1. L12 Cu3Ag in Pm-3m, cubic, on the lattice of PdCu3: PET-MAD-S 1.6 (machine-learned potential) longitudinal sound velocity v_l (polycrystalline) 4.713 km/s, aggregate shear-wave velocity V_S 2.288 km/s, Θ_D (elastic) 331.1 K
2. MnSTe in F-43m, cubic: GGA-PBEsol longitudinal sound velocity v_l (polycrystalline) 4.380 km/s, aggregate shear-wave velocity V_S 2.449 km/s, Θ_D (elastic) 307.4 K
3. cadmium magnesium telluride CdMg3Te4 in Pmm2, orthorhombic: GGA-PBEsol longitudinal sound velocity v_l (polycrystalline) 3.536 km/s, aggregate shear-wave velocity V_S 1.683 km/s, Θ_D (elastic) 174.6 K
4. LiTiCoSn intermetallic in F-43m, cubic: PET-OMat-S (machine-learned potential) longitudinal sound velocity v_l (polycrystalline) 5.525 km/s, aggregate shear-wave velocity V_S 3.124 km/s, Θ_D (elastic) 426.0 K